Simulation summary

surface reaction CCCCHO_ads → CCCCO_ads + H_ads on single-crystal Mo(110)
functional: rev-vdW-DF2
length of the breaking C-H bond in the transition state: 1.48 Å
imaginary frequency of the transition state (magnitude, rigid slab): 825 cm⁻¹
q_Bader(ads) at the TS: -2.30 e
zero-point vibrational energy correction to the forward reaction barrier: -0.18 eV

the reaction cyclo[CCH2CH2CHCHCH2CH2CH]* + O* → cyclo[CCCH2CH2CHCHCH2CH2]* + OH* on Ru(0001)
functional: rev-vdW-DF2
length of the breaking C-H bond in the transition state: 1.45 Å
length of the forming H-O bond in the transition state: 1.27 Å
imaginary frequency of the transition state (magnitude, rigid slab): 1464 cm⁻¹
q_Bader(ads) at the TS: -1.35 e
zero-point vibrational energy correction to the forward reaction barrier: -0.11 eV

reaction ZrCp2* → Zr(cyclo[CCHCHCHCH])(Cp)* + H* on Si-terminated ZrSi2(021) (axes c < a < b)
functional: rev-vdW-DF2
length of the breaking C-H bond in the transition state: 1.89 Å
imaginary frequency of the transition state (magnitude, rigid slab): 391 cm⁻¹
q_Bader(ads) at the TS: -0.33 e
zero-point vibrational energy correction to the forward reaction barrier: -0.16 eV

surface reaction N(CH3)3_ads → CH3N(CH2)CH3_ads + H_ads on single-crystal W(110)
functional: rev-vdW-DF2
length of the breaking C-H bond in the transition state: 1.47 Å
imaginary frequency of the transition state (magnitude, rigid slab): 1051 cm⁻¹
q_Bader(ads) at the TS: -0.31 e
zero-point vibrational energy correction to the forward reaction barrier: -0.17 eV